Simulation summary

Q: What does PBE give for AlGaP2 (P-4m2) (2 + 2 superlattice)?
A: The density is 3.151 g/cc, the average distance from each atom to its closest neighbor is 2.384 Å, the unit cell dimension a is 3.899 Å, the c is 11.00 Å, the mean separation ⟨d⟩ between gallium and its 4 closest neighbors is 2.388 Å and the mean separation ⟨d⟩ between aluminum and its 4 closest neighbors is 2.383 Å.

Q: What does PBE give for ordered Al0.5Ga0.5As0.5Sb0.5 (Pm, monoclinic) (superlattice with a 2 + 2 repeat)?
A: The density is 4.530 g/cc, the average distance from each atom to its closest neighbor is 2.542 Å, the unit cell dimension a is 8.487 Å, the b is 4.239 Å, the c is 11.96 Å and the conventional-cell β is 90.09 degrees.